Simulation summary

Calculations on Heusler NbNi2Ga in Fm-3m with LDA yield an average DOS within approximately ±0.2 eV of the Fermi level of 0.612 states/eV per atom and an average vF of 3.256 10⁵ m/s. With PET-OMAD-S (machine-learned potential), we obtain for a substitutional Bi impurity at the Pt site in K₂BaPtO₄ (potassium barium platinum oxide) in I4̄m2, tetragonal (1 in 4) a ΔE_sub of -0.1 eV. Calculations on the (001) facet of V-W-Mo compound V₃W₃Mo in P1̄, triclinic (12.1 Å film) with LDA yield a vacuum work function of 4.4 eV. Calculations on a neutral missing Si atom in ordered Si₀.₅Sn₀.₅ in Fmmm, orthorhombic (32-atom cell, Sn-rich) with SevenNet-0 (machine-learned potential) yield an E_form of 0.7 eV. Calculations on the (100) facet of Mg-Ir compound MgIr₈ in I4/mmm, tetragonal (8.2 Å film) with r²SCAN+D3(BJ) yield a vacuum work function of 4.8 eV. With PBEsol, we obtain for a neutral Te vacancy in BaSrTe2 in R-3m (28-atom cell) (remark: doubtful: the moment doesn't fit the electron count, so bands are partly filled on this k-mesh) a total spin moment per cell of 0.989 μB and a max. atomic spin moment ms of 0.029 μB. With DD-PBE0, we obtain for Ca2BiSbO6 in R3 a computed max. energy gap near EF of 4.166 eV and a computed highest occupied to lowest unoccupied eigenvalue gap of 4.166 eV. With HSE06, we obtain for TaNbO5 in Cm a D_calc of 4.707 g/cm^3, an average nearest-neighbor distance of 1.855 angstrom, a lattice constant a of 8.533 angstrom, a lattice constant b of 6.673 angstrom, a c lattice constant of 5.800 angstrom and an interaxial angle β in the conventional cell of 130.9 degrees. Calculations on the (110) surface of CaMgY2 in P4/mmm (10.6 Å film) with HSE06 yield a computed energy band gap of 0.0 eV. With r2SCAN, we obtain for the (001) surface of SrPd5Bi2 in Immm (11.5 Å film) an average DOS within approximately ±0.2 eV of the Fermi level of 0.675 states/eV per atom. Calculations on the (010) surface of MgLa2PtO6 in P21/c (5.6 Å film) with HSE06 yield an average nearest-neighbor distance of 2.033 angstrom, a slab thickness between the outermost nuclei of 4.840 angstrom and a smallest interatomic separation of 1.925 angstrom. With PBEsol+DMFT, we obtain for a (0001) film of Ir4Co (about 11 Å thick ({111} on the underlying cubic axes), with Pt for the outermost Ir) a largest paramagnetic-state d-shell local moment at long times of 0.741 μB, a max. instantaneous d moment of 1.606 μB and a quasiparticle mass enhancement of 1.580.